Calculated properties

With BEEF-vdW on rescaled rev-vdW-DF2 geometries, we obtain for one Sc atom filling a single Zr vacancy 4.3 Å beneath the Si-terminated (021) facet of ZrSi2 (axes c < a < b) (remark: the same calculation in rev-vdW-DF2 missed its lab check on pure metals) a substitution energy (Sc taken from solid Sc, Zr returned to solid Zr) of 0.44 eV and a segregation energy (from the like site 4.6 Å deep, negative if this site is favored) of 0.05 eV.
Calculations on Pt_Ta in a-Ni50Ta50 (mean over sites) with r2SCAN (remark: not checked against measurements; a learned potential made the glass; only 2 sites gave a value) yield a substitution energy (against bulk Pt and bulk Ta) of -1.23 eV.
With PBEsol on r2SCAN geometries, we obtain for Y_Hf in a-Hf41Si11N48 (mean over sites) (remark: not checked against measurements; a learned potential made the glass) a substitution energy (against bulk Y and bulk Hf) of -0.12 eV.
Calculations on Co in place of one Ru atom 4.6 Å below the Ru(10-10) surface with RPBE on rescaled rev-vdW-DF2 geometries (remark: the same calculation in rev-vdW-DF2 missed its lab check on pure metals; its moment differs between functionals, so its structure may too; a lower magnetic state may have been missed) yield a substitution energy (Co taken from ferromagnetic solid Co, Ru returned to solid Ru) of 0.33 eV.
With RPBE on rescaled rev-vdW-DF2 geometries, we obtain for Pt substituting for one Ti atom at a depth of 3.1 Å in Si/Ti-terminated TiSi(210) (axes b < c < a) (remark: the same calculation in rev-vdW-DF2 missed its lab check on pure metals) a substitution energy (Pt taken from solid Pt, Ti returned to solid Ti) of 1.42 eV and a segregation energy (from the like site 5.1 Å deep, negative if this site is favored) of -0.22 eV.
Calculations on Zr in place of one Si atom in the top plane of the Co/Si-terminated CoSi2(110) surface with rev-vdW-DF2 (remark: this method missed its lab check on pure metals) yield a substitution energy (Zr taken from solid Zr, Si returned to solid Si) of -0.24 eV and a segregation energy (from the like site 3.8 Å deep, negative if this site is favored) of -0.64 eV.
With r2SCAN, we obtain for Au on Ti's site in amorphous Ti35Al15N50 (mean over sites) (remark: not checked against measurements; a learned potential made the glass) a substitution energy (against bulk Au and bulk Ti) of 3.91 eV.
Calculations on Ru_Ti in C49-TiSi2(021) (Si termination, site depth 4.2 Å) (axes a < c < b) with rev-vdW-DF2 (remark: this method missed its lab check on pure metals; the real surface would probably be partly covered by its own adatoms) yield a substitution energy (Ru taken from solid Ru, Ti returned to solid Ti) of 1.72 eV and a segregation energy (from the like site 4.5 Å deep, negative if this site is favored) of -0.07 eV.
Calculations on one rhodium atom incorporated on the silicon sublattice of Ti5Si3 at 5.1 Å below the Si/Ti-terminated (0001) face with rev-vdW-DF2 (remark: this method missed its lab check on pure metals) yield a substitution energy (Rh taken from solid Rh, Si returned to solid Si) of 1.12 eV.
With BEEF-vdW on rescaled rev-vdW-DF2 geometries, we obtain for Nb_W in WSi2(112) (tetragonal, Si-terminated, site depth 1.2 Å) (remark: the same calculation in rev-vdW-DF2 missed its lab check on pure metals) a substitution energy (Nb taken from solid Nb, W returned to solid W) of -0.53 eV and a segregation energy (from the like site 5.1 Å deep, negative if this site is favored) of -0.22 eV.
Calculations on P_W in a-WSi2 (mean over sites) with PBEsol on r2SCAN geometries (remark: not checked against measurements; a learned potential made the glass) yield a substitution energy (against bulk P and bulk W) of 1.22 eV.
With PBEsol on r2SCAN geometries, we obtain for Be on Ni's site in amorphous Ni50Ta50 (mean over sites) (remark: not checked against measurements; a learned potential made the glass; only 2 sites gave a value) a substitution energy (against bulk Be and bulk Ni) of 0.20 eV.